First-principles data

compound & symmetry & system & theory & electron work function [eV] \\
\hline
orthorhombic La2Pt3GaSi4 & Ibam, #72 & (1 3 0) facet & DFT-r2SCAN & 3.84 \\
tetragonal Zr5TaSi4 & P4/m, #83 & (1 3 0) facet & r²SCAN+rVV10 & 4.02 \\
orthorhombic Sc2CoSn6 & Cmmm, #65 & (1 3 0) facet, without spin polarization & DFT-r2SCAN & 4.37 \\
hexagonal Sc5Sb3 & P63/mcm, #193 & (10-10) facet & r²SCAN+rVV10 & 4.11 \\
Fe5Al6 & Immm & (123) surface & DFT-r2SCAN & 4.60 \\
monoclinic Tb2PtZn & P21/m, #11 & (1 0 -1) facet & DFT-r2SCAN & 3.13 \\
tetragonal MgPd2Au & I4/mmm, #139 & (1 1 2) facet & DFT-r2SCAN & 4.41 \\
orthorhombic Mg2Cu & Fddd, #70 & (1 1 5) facet & DFT-r2SCAN & 3.89 \\
HfMnAs & Pnma & (210) surface & DFT-r2SCAN & 4.01 \\
hexagonal LaIr5 & P6/mmm, #191 & (20-21) facet & DFT-r2SCAN & 4.26 \\
orthorhombic Hf2CuGe4 & Cmcm, #63 & (1 3 1) facet & DFT-r2SCAN & 4.38 \\
Ti3B2 & P4/mbm & (310) surface & DFT-r2SCAN & 3.91 \\
PtGa & P4/mmm & (111) surface & DFT-r2SCAN & 4.64 \\
orthorhombic TbTe3 & Cmcm, #63 & (0 1 0) facet & rev-vdW-DF2 & 5.02 \\
HfTa2Si6 & C222 & (010) surface & DFT-r2SCAN & 3.66 \\
MnCo2Ga8 & Cmmm & (110) surface & DFT-r2SCAN & 4.44 \\